First-principles data

* AlCa3N3 [P4/mmm], uniaxial strain ε = +1% along [001]: r²SCAN (remark: without LO-TO splitting) highest optical phonon frequency at Γ 976 1/cm
* Ni2MnMgC [P4/mmm]: LDA (remark: not the ground state) heat of formation -0.11 eV/atom
* Cd3Zn3SeTe5 [P3m1], +1% uniaxial strain along [0001]: HSE computed energy gap 1.14 eV
* Mg6NPAs2 [Fm-3m]: HSE computed smallest valence-to-conduction band gap at the same k-point 1.511 eV, hole effective mass (harmonic mean over directions) 0.208 m0
* ordered NaMg0.5Zn0.5Sb0.5As0.5 [Pmm2]: r²SCAN atomic volume 24.0 Å^3/atom
* Cs3Br2I [P-3m1]: WC frequency of the lowest Γ-point optical mode (negative values denote imaginary frequencies) 34.62 1/cm
* Ag2N2C2SO [Pm]: rVV10 (remark: doubtful) hole effective mass (harmonic mean over directions) 0.811 m0
* MgScTi [P4/nmm], on the lattice of MgScZr: r²SCAN DOS within ~0.2 eV of E_F 1.351 states/eV per atom, unscreened plasma energy averaged over polarisation directions 3.026 eV, bare in-plane plasma frequency ω_p,ab 3.426 eV, ω_p ∥ c 1.996 eV, directionally averaged resistivity–mean free path product 15.73 10⁻¹⁶ Ω m², basal-plane ρλ 12.41 10⁻¹⁶ Ω m²
* AlGa2In3P6 [P3m1]: PET-MAD-S 1.6 (machine-learned potential) frequency of the lowest Γ-point optical mode (negative values denote imaginary frequencies) 39.72 1/cm, orientation-averaged phonon thermal conductivity at 300 K 28.93 W/m-K, κ_L (⊥ c, 300 K) 33.20 W/m-K, c-axis lattice thermal conductivity at 300 K 20.40 W/m-K, isotopically pure lattice thermal conductivity κ_pure at 300 K, averaged over x, y and z 29.32 W/m-K
* ordered In0.5Al0.5Sb [P-4m2], -0.8% biaxial strain parallel to (001): r²SCAN (remark: without LO-TO splitting) highest optical phonon frequency at Γ 327 1/cm
* WTa2B2 [P4/mbm]: r²SCAN atomic volume 12.2 Å^3/atom
* GeTi3C3Sn [Amm2]: HSE computed energy gap 0.00 eV
* CuAg2W [P4/mmm]: GGA-PBEsol K_0 178 GPa
* CsLi2TeCl [I4mm]: GGA-PBEsol θ_D from elastic constants 149.3 K
* W8AlGa3 [Immm]: r²SCAN average distance from Ga to its 10 nearest neighbors 2.766 angstrom
* Zn2RuNb [P4/mmm]: HSE DOS within ~0.2 eV of E_F 0.456 states/eV per atom, avg. Fermi velocity v_F 6.445 10⁵ m/s
* Ba2SbBr [P4/mmm]: AM05 heat of formation -1.60 eV/atom
* ordered Sc0.25Ga0.25Al0.5N [P2/m]: AK13 hole effective mass (harmonic mean over directions) 0.596 m0
* In2B3P3As2 [R3m]: r²SCAN computed energy gap 0.00 eV
* CaSr5As4P2 [Amm2]: GGA-PBEsol (remark: doubtful: the gap is so narrow that the bands may be crossed or inverted) computed energy gap 0.04 eV
* NiCa2SbO6 [Fm-3m]: PBEsol+DMFT largest persistent d-electron local moment in the paramagnet 0.570 Bohr magnetons, largest instantaneous d-electron local moment 1.333 Bohr magnetons, mass enhancement factor 2.203
* RbLiMoO4 [I-4]: AM05 (remark: doubtful) hole effective mass (harmonic mean over directions) 4.975 m0
* Ba2AlNbO6 (barium aluminum niobate) [P4/mmm]: GGA-PBEsol (remark: doubtful) mean electronic dielectric constant ε_∞ 5.322, directionally averaged long-wavelength refractive index 2.307
* L21 AlCu2Mn: r2SCAN+SOC net spin moment 0.96 μB/atom [expt.: saturation moment per atom = 1.03 μB (Heusler, 0 K)]